Computed values

bare Ru(0001), band of the antisymmetric deformation of CH3 bonded to three Ru (6 modes per cell) at the reacting site after the step AlMe2* → AlMe* + Me* (earlier: AlMe3 monomer dissociates at its bond to Me), 1.0 nm² cell by r2SCAN+rVV10 (remark: such values missed their lab check in r2SCAN+rVV10; one Me had left the Al atom beforehand, which the equation doesn't show; the product may have lower forms) -> intensity-weighted centroid of the harmonic frequencies 1320 cm⁻¹, harmonic wavenumber with deuterium substituted for hydrogen 958 cm⁻¹